1. RaSrF2 (R-3m): GGA-PBEsol cell volume per atom 29.3 Å³/atom
2. trigonal HgZn5Se6 (P3m1): r²SCAN orientationally averaged effective hole mass (harmonic average) 0.349 m_0
3. orthorhombic ordered Sn0.1Ge0.3Si0.6 (Imm2): r²SCAN formation energy 0.05 eV atom⁻¹
4. hexagonal boron(III) bromide (P63/m), at 1 GPa: vdW-DF-cx lowest optical phonon frequency at Γ (imaginary shown as negative) 44.92 cm⁻¹
5. orthorhombic Mo2CoB2 (Immm), +1% biaxial strain in the (001) plane: PET-OMAD-S (machine-learned potential) (remark: without LO-TO splitting) top zone-centre optical mode 597 cm⁻¹
6. BaLaPd2 (P4/mmm): PET-MAD-S 1.6 (machine-learned potential) lowest optical phonon frequency at Γ (imaginary shown as negative) 36.95 cm⁻¹
7. A15 V3Ir (Pm-3n), +3.6% biaxial strain in the (111) plane: GGA-PBEsol (remark: without LO-TO splitting) top zone-centre optical mode 310 cm⁻¹
8. rhombohedral LaZnPO (R-3m): GGA-PBEsol (remark: doubtful) ε∞ (isotropic average) 8.932, average κL at 300 K 9.639 W m⁻¹ K⁻¹, κ_lat ⊥ c at 300 K 11.31 W m⁻¹ K⁻¹, lattice thermal conductivity κL along c at 300 K 6.290 W m⁻¹ K⁻¹, mean phonon thermal conductivity κph at 300 K, excluding phonon-isotope scattering 9.885 W m⁻¹ K⁻¹, orientationally averaged refractive index in the long-wavelength limit 2.989
9. Rb3Na2I5 (Immm): HSE theoretical band-gap energy 4.34 eV
10. monoclinic NaAsSe3 (C2/m): PET-OMat-S (machine-learned potential) (remark: doubtful: it relaxed to a cell whose proportions differ from the given one's by over 8%; without LO-TO splitting) top zone-centre optical mode 258 cm⁻¹
11. monoclinic ordered Au2Sn0.5Si0.5Bi2 (Pm): HSE theoretical band-gap energy 0.00 eV
12. trigonal ordered Hg0.125Zn0.875S0.75Te0.25 (P3m1), +3% biaxial strain in the (0001) plane, other dimensions held: GGA-PBEsol (remark: doubtful: the gap is so narrow that the bands may be crossed or inverted) theoretical band-gap energy 0.03 eV